Calculated properties

When ZrV3C4 [Pmm2] is calculated with DFT (r2SCAN), the electronic density of states near the Fermi level (within about 0.2 eV) is 0.500 states/eV per atom.

When WMnFeAl [F-43m] (-1% biaxial strain in the (001) plane) is calculated with r2SCAN+rVV10, the electronic density of states near the Fermi level (within about 0.2 eV) is 0.145 states/eV per atom, the strain energy Es is 4.189 meV per atom and the mean in-plane stress σ∥ (positive = tensile) is -5.534 GPa.

When D019 WCo3 [P63/mmc] (-1.5% biaxial strain in the (10-10) plane) is calculated with r2SCAN+rVV10, the electronic density of states near the Fermi level (within about 0.2 eV) is 0.565 states/eV per atom, the spin polarization near the Fermi level is 16.10 % and the maximum site-projected spin moment is 0.772 μB.

When VTa [P4/nmm] is calculated with DFT (LDA), the electronic density of states near the Fermi level (within about 0.2 eV) is 1.479 states/eV per atom and the Fermi velocity averaged over the Fermi surface is 4.086 10⁵ m/s.

We ran WC on SrCuAg [P-6m2] and found that its electronic density of states near the Fermi level (within about 0.2 eV) is 0.406 states/eV per atom.

When Cu6InGa [P-6m2] is calculated with DFT-PBEsol, the electronic density of states near the Fermi level (within about 0.2 eV) is 0.311 states/eV per atom.

We ran optB88-vdW on Sr2Al3 [Fdd2] and found that its electronic density of states near the Fermi level (within about 0.2 eV) is 0.588 states/eV per atom.

We ran DFT (LDA) on ReFe4 [I4/mmm] and found that its electronic density of states near the Fermi level (within about 0.2 eV) is 0.868 states/eV per atom, its spin polarization near the Fermi level is 0.04 % and its maximum site-projected spin moment is 2.407 μB.

When diamond cubic elemental tin (+1% biaxial strain in the (110) plane, other dimensions held) is calculated with DFT (r2SCAN), the electronic density of states near the Fermi level (within about 0.2 eV) is 0.038 states/eV per atom, the strain energy Es is 2.281 meV per atom and the mean in-plane stress σ∥ (positive = tensile) is 0.986 GPa.

When TaCu6Al [P4/mmm] (on the lattice of TaPd6Al) is calculated with r2SCAN+SOC, the electronic density of states near the Fermi level (within about 0.2 eV) is 0.631 states/eV per atom.

We ran GAM on NiGaAs [P4/nmm] and found that its electronic density of states near the Fermi level (within about 0.2 eV) is 0.411 states/eV per atom.

When ScAgZnAl [F-43m] is calculated with WC, the electronic density of states near the Fermi level (within about 0.2 eV) is 0.308 states/eV per atom and the Fermi velocity averaged over the Fermi surface is 7.851 10⁵ m/s.